Q: What does SCAN+rVV10 give for AlRuMo₆C₄ (#187) (in the unit cell of Ti₆RuAlC₄)?
A: The average DOS within approximately ±0.4 eV of the Fermi level is 0.636 states/eV per atom.

Task: estimate the DFT-PBEsol result for AgCu₂Au₃ (#12).
Answer: average DOS within approximately ±0.4 eV of the Fermi level 0.270 states/eV per atom, Hill shear modulus 35.79 GPa, Young's modulus (Voigt–Reuss–Hill average) 99.96 GPa, highest phonon frequency at q = 0 for the cell used in the calculation 194.8 1/cm, Poisson's ratio (Voigt–Reuss–Hill average) 0.397 and aggregate compressional wave velocity VP 3.718 km s⁻¹

Task: estimate the DFT-PBEsol result for Al₉RhMo₂ (#149).
Answer: average DOS within approximately ±0.4 eV of the Fermi level 0.352 states/eV per atom, Hill shear modulus 78.28 GPa, Young's modulus (Voigt–Reuss–Hill average) 198.1 GPa, C11 228.7 GPa, C12 99.49 GPa and C13 86.80 GPa

Task: estimate the DFT-PBEsol result for ordered Zr₀.₅Ti₀.₅Si (#38) (remark: doubtful: it relaxed to a cell whose proportions differ from the given one's by over 8%).
Answer: average DOS within approximately ±0.4 eV of the Fermi level 0.411 states/eV per atom, highest phonon frequency at q = 0 for the cell used in the calculation 460.4 1/cm and E_mix (ref. ZrSi and TiSi, both Cmcm) 39.94 meV/atom

Q: What does DFT-r2SCAN give for Zn₆Pd₃TiZr₂ (#44)?
A: The average DOS within approximately ±0.4 eV of the Fermi level is 0.426 states/eV per atom, the highest phonon frequency at q = 0 for the cell used in the calculation is 266.3 1/cm and the E_mix (ref. TiPdZn₂ and ZrPdZn₂, both F-43m) is -0.808 meV/atom.

Task: estimate the AM05 result for Pd₃NiNb₄Ta₄ (#107) (at 6 gigapascals).
Answer: average DOS within approximately ±0.4 eV of the Fermi level 0.748 states/eV per atom

Task: estimate the r2SCAN-L result for AgLu₂O₂ (#139).
Answer: average DOS within approximately ±0.4 eV of the Fermi level 0.173 states/eV per atom

Task: estimate the DFT-r2SCAN result for Sn₄Ge₇C (#156).
Answer: average DOS within approximately ±0.4 eV of the Fermi level 0.192 states/eV per atom

Q: What does DFT-PBEsol give for NbTiHfN₃ (#107) (remark: doubtful: it relaxed to a cell whose proportions differ from the given one's by over 8%)?
A: The average DOS within approximately ±0.4 eV of the Fermi level is 0.409 states/eV per atom and the highest phonon frequency at q = 0 for the cell used in the calculation is 641.1 1/cm.

Task: estimate the DFT-PBEsol result for Pt₃NiNb₂ (#5).
Answer: average DOS within approximately ±0.4 eV of the Fermi level 0.629 states/eV per atom, Hill shear modulus 108.0 GPa, Young's modulus (Voigt–Reuss–Hill average) 284.5 GPa, highest phonon frequency at q = 0 for the cell used in the calculation 267.4 1/cm, E_mix (ref. NbPt₂ and NbNi₂, both Immm) -2.439 meV/atom and Poisson's ratio (Voigt–Reuss–Hill average) 0.318

Q: What does optB88-vdW give for Ni₂PdFeB₂ (#42) (remark: not the ground state)?
A: The average DOS within approximately ±0.4 eV of the Fermi level is 0.775 states/eV per atom, the spin polarization near the Fermi level is -29.36 % and the largest single-site spin moment (m_max) is 1.996 Bohr magnetons.

Q: What does HISS give for MoV (#123) (3/3 superlattice)?
A: The average DOS within approximately ±0.4 eV of the Fermi level is 0.623 states/eV per atom.

Q: What does HSE06+D3(BJ) give for SnHfTa₂Se₈ (#12)?
A: The average DOS within approximately ±0.4 eV of the Fermi level is 0.251 states/eV per atom.

Task: estimate the r2SCAN+SOC result for Nb3GaC2 (P63/mmc).
Answer: average DOS within approximately ±0.4 eV of the Fermi level 0.288 states/eV per atom

Q: What does DFT (LDA) give for ordered Hf₀.₅Zr₀.₅SnSe₄ (#119)?
A: The average DOS within approximately ±0.4 eV of the Fermi level is 0.236 states/eV per atom.

Task: estimate the DFT-PBEsol result for Gd3ZrO (P-4m2).
Answer: average DOS within approximately ±0.4 eV of the Fermi level 1.063 states/eV per atom, Hill shear modulus 42.02 GPa, Young's modulus (Voigt–Reuss–Hill average) 107.1 GPa, C11 118.9 GPa, C12 58.57 GPa and C13 59.06 GPa

Task: estimate the DFT-PBEsol result for Ru2NiPtO8 (Immm) (on the lattice of Ru2PdPtO8) (remark: doubtful).
Answer: average DOS within approximately ±0.4 eV of the Fermi level 0.571 states/eV per atom and largest single-site spin moment (m_max) 1.163 Bohr magnetons

Q: What does DFT-r2SCAN give for 4Ha-TaSe₂ (-3% equibiaxial strain in (0001), other strain components zero)?
A: The average DOS within approximately ±0.4 eV of the Fermi level is 0.612 states/eV per atom.

Task: estimate the SOGGA result for Cu2HgPbTe4 (I-42m).
Answer: average DOS within approximately ±0.4 eV of the Fermi level 0.346 states/eV per atom

Q: What does r2SCAN-L give for ordered TiTaSi₀.₂₅Ge₀.₇₅ (#38) (ε_biax = +2.4% in the (100) plane)?
A: The average DOS within approximately ±0.4 eV of the Fermi level is 0.642 states/eV per atom, the energy relative to the unstrained structure is 19.67 meV/atom and the mean in-plane normal stress in the tension-positive convention is 8.042 GPa.

Q: What does OFR2 give for Ga₄In₂AuAgLa₂ (#5)?
A: The average DOS within approximately ±0.4 eV of the Fermi level is 0.311 states/eV per atom and the E_mix (ref. LaAuInGa₂ and LaAgInGa₂, both Imm2) is 1.544 meV/atom.

Task: estimate the r2SCAN+SOC result for Zr5TaC2N4 (P-6m2).
Answer: average DOS within approximately ±0.4 eV of the Fermi level 0.239 states/eV per atom

Task: estimate the PBEsol+SOC result for MoN (#139) (in the unit cell of CrN).
Answer: average DOS within approximately ±0.4 eV of the Fermi level 0.598 states/eV per atom

Q: What does DFT-PBEsol give for Cd₃Lu₂Y (#164)?
A: The average DOS within approximately ±0.4 eV of the Fermi level is 0.826 states/eV per atom and the E_mix (ref. YCd and LuCd, both Pm-3m) is -0.748 meV/atom.

Task: estimate the mBEEF result for Nb3C2 (P4/mbm).
Answer: average DOS within approximately ±0.4 eV of the Fermi level 0.420 states/eV per atom

Task: estimate the LAK result for LaSn2Sb (P4/mmm).
Answer: average DOS within approximately ±0.4 eV of the Fermi level 0.597 states/eV per atom

Task: estimate the DFT-PBEsol result for Ta3NbMn2 (Fmm2).
Answer: average DOS within approximately ±0.4 eV of the Fermi level 1.220 states/eV per atom, Hill shear modulus 37.97 GPa, Young's modulus (Voigt–Reuss–Hill average) 107.7 GPa, highest phonon frequency at q = 0 for the cell used in the calculation 265.2 1/cm, E_mix (ref. Nb₂Mn and Ta₂Mn, both I4/mcm) -1.134 meV/atom and Poisson's ratio (Voigt–Reuss–Hill average) 0.419

Q: What does DFT-HSE06 give for Zn₂AgCuTi₈ (#139)?
A: The average DOS within approximately ±0.4 eV of the Fermi level is 0.473 states/eV per atom.

Q: What does r2SCAN+D3(BJ) give for Tl₄O₄ClFI₂ (#42)?
A: The average DOS within approximately ±0.4 eV of the Fermi level is 0.111 states/eV per atom, the highest phonon frequency at q = 0 for the cell used in the calculation is 555.3 1/cm and the E_mix (ref. Tl₂O₂ClI and Tl₂O₂FI, both Pmm2) is 7.471 meV/atom.

Task: estimate the DFT-r2SCAN result for ordered CoSi₁.₅Ge₀.₅ (#224) (remark: doubtful).
Answer: average DOS within approximately ±0.4 eV of the Fermi level 0.317 states/eV per atom

Q: What does LDA (VWN) give for La10CuAu (I4/mmm)?
A: The average DOS within approximately ±0.4 eV of the Fermi level is 1.493 states/eV per atom.

Task: estimate the DFT-PBEsol result for RhIr₂Ta₃Zr₆ (#65) (ε_biax = +2.25% in the (100) plane).
Answer: average DOS within approximately ±0.4 eV of the Fermi level 0.902 states/eV per atom, energy relative to the unstrained structure 13.17 meV/atom and mean in-plane normal stress in the tension-positive convention 4.911 GPa